Simulation summary

1. CaRh2Sn in Fm-3m, (210) face: r²SCAN work function 3.21 eV
2. Ni3Ir2 in R-3m, (01-12) face: r²SCAN work function 5.01 eV
3. Os3PtAl4 in Pmmm, (112) surface: r²SCAN work function 5.05 eV
4. BaGdO2 in R-3m, (0001) surface: r²SCAN+rVV10 work function 2.91 eV